crystal  space group  system  method  remark  result
bixbyite indium oxide  -  C_O–F_O, charge state +1, C1 symmetry  HSE06 at r2SCAN's lattice  -  bond length C-O (at the defect) 1.532 Å; mean distance from F to 2 In neighbours (for the defect's F) 2.195 Å
bare TiN(100) surface  -  C atom (in CO; bonded to O, and to Ti of the surface) of the adsorbed product of the step CoCp(CO)2 → Co(C5H5)(CO)* + CO*, adsorbate coverage of 0.86 per nm²  r2SCAN+rVV10  the product may have lower forms  bond length C-O 1.14 Å; bond length C-Ti (to the surface) 2.19 Å; height above the adsorbate-free surface's top heavy atom 2.1 Å
clean W(110)  -  C atom (in C3NiO3; bonded to O and Ni, and to 3 W of the surface; one of 2 alike) of the adsorbed product of the step Ni(CO)4 → Ni(CO)3* + CO*, adsorbate coverage of 0.88 per nm²  r2SCAN+rVV10  the product may have lower forms  bond length C-O 1.31 Å; bond length C-Ni 1.91 Å; shortest bond length C-W (to the surface) 2.11 Å; longest bond length C-W (to the surface) 2.37 Å; height above the adsorbate-free surface's top heavy atom 1.5 Å
amorphous Al2O3 bearing 7.2 OH groups per square nanometer  -  C atom (bonded to O and 2 C; one of 2 alike) of intact adsorbed 2,2,6,6-tetramethyl-3,5-heptanedione (enol), adsorbate coverage of 0.45 per nm²  r2SCAN+rVV10  one small patch, and a learned potential made the glass; the surface is metastable, as it has a lower form  bond length C-O 1.31 Å; shortest bond length C-C 1.38 Å; longest bond length C-C 1.51 Å; height above the adsorbate-free surface's top heavy atom 1.0 Å
monoclinic gallium oxide  -  C_O–Zn_Ga, q = 0, 3-coordinate O and 4-coordinate Ga sites, point group C1  PBEsol at r2SCAN's lattice  -  bond length C-O (at the defect) 1.460 Å
monoclinic zirconia  P2_1/c, monoclinic  C_O–Y_Zr, q = -1, 4-coordinate O site, point group C1  DFT (r2SCAN)  -  bond length C-O (at the defect) 1.556 Å; net spin moment 0 μB
GaN(0001), with OH on three in four of the top Ga atoms and H2O on the rest  -  C atom (in C5HF6O2, which has no bond to the surface; bonded to O and 2 C; one of 2 alike) of reacted hexafluoroacetylacetone (enol) (split into C5HF6O2 (with no bond to the surface) and H (on O)), coverage 0.95 per nm²  r2SCAN+rVV10  the slab has an unscreened polarization field; the surface is metastable, as it has a lower form; other products may be lower  bond length C-O 1.24 Å; shortest bond length C-C 1.41 Å; longest bond length C-C 1.54 Å; height above the adsorbate-free surface's top heavy atom 2.8 Å
hydroxylated monoclinic HfO2(-111), with 2.3 terminal OH, 2.3 bridging OH and 2.3 H2O per nm²  -  C atom (bonded to O and Mo; one of 6 alike) of intact adsorbed Mo(CO)6, coverage 0.76 per nm²  r2SCAN+rVV10  -  bond length C-O 1.14 Å; bond length C-Mo 2.06 Å; height above the adsorbate-free surface's top heavy atom 2.4 Å